TASK on r2SCAN+rVV10 geometries run on a shorted capacitor of wurtzite Al0.75Sc0.25N (0001) between N-ended ZrN(111) electrodes, 8 cation planes thick, ordered alloy with zigzag chains of the rarer cation, rock-salt ZrN strained to fit the film, single domain (remark: not checked against measurements; an electrode reconstructed; an interface reacted) finished: electric field in the film perpendicular to the interfaces (positive in the polarisation direction) = -3.4 MV/cm